Computed values

YVO3 (space group Imma), -2% uniaxial strain along [010]
functional: DFT (PBEsol)
lattice parameter a: 5.384 Å
cell parameter along the b axis: 7.529 Å
unit cell dimension c: 5.394 Å
density ρ: 5.707 g/cc
avg. NN distance r_NN: 2.016 Å
minimum distance from O to its nearest neighbors: 1.965 Å

Fe-Ni compound Fe2Ni (space group P-3m1, #164)
functional: DFT-LDA
remark: doubtful: it includes the strain energy of another functional's geometry
ΔE (vs. I4/mmm phase): 67.01 meV/atom

InAlPAs (space group R3m), -1% biaxial strain in the (0001) plane
functional: DFT (PBEsol)
lattice parameter a: 4.034 Å
unit cell dimension c: 20.21 Å
density ρ: 4.332 g/cc
avg. NN distance r_NN: 2.462 Å
minimum distance from As to its nearest neighbors: 2.443 Å
distance from arsenic to the furthest atom in its first coordination sphere: 2.557 Å

strontium copper antimonide (SrCu2Sb2) (space group P-4m2, #115)
functional: MACE-MPA-0 (machine-learned potential)
mean atomic volume: 25.3 Å^3/atom

indium gallium nitride (InGa2N3) (space group Cm, #8)
functional: PET-MAD-S 1.6 (machine-learned potential)
ΔE_f: -0.43 eV per atom

magnesium tin lead bromide (MgSnPbBr6) (space group P312, #149), pressure: 4 GPa
functional: HSE06@PBE
calculated E_g: 2.36 eV

nickel iridium chloride (NiIrCl6) (space group C2, #5), uniaxial [100] strain of -4.5%, laterally clamped
functional: PBE+D3(BJ)
net magnetization: 0.13 μ_B/atom

Na2NbSbO6 (space group R-3, #148), R-3 chemical order, 100% hetero-pairs
functional: MACE-MPA-0 (machine-learned potential)
ΔE_f: -2.15 eV per atom